Calculated properties

## corundum-type Ta2Mg4O9 (space group No. 165)
DFT (r2SCAN) results
electrons per atom (filled shells, Ta 5d): 2.3
band centre from the valence band top (filled shells, Ta 5d): -3.38 eV
electrons per atom (filled shells, O 2p): 5.2
band centre from the valence band top (filled shells, O 2p): -1.93 eV

## GaZn3Ag (space group No. 63)
DFT (r2SCAN) results
plasma frequency: 6.98 eV
rms Fermi velocity: 12.3 ×10⁵ m/s
resistivity times mean free path: 13.0 ×10⁻¹⁶ Ω m²
lowest plasma frequency: 6.24 eV
highest plasma frequency: 7.45 eV
resistivity times mean free path along best axis: 11.4 ×10⁻¹⁶ Ω m²

## Ga2Ir2CoMnV2 (space group No. 115)
r²SCAN + spin-orbit coupling results
magnetic anisotropy constant: -3.28 MJ/m³
magnetic anisotropy energy: -0.55 meV per magnetic atom

## VCo3In2 (space group P4/mmm)
DFT (r2SCAN) results
energy of formation: 0.0 eV per atom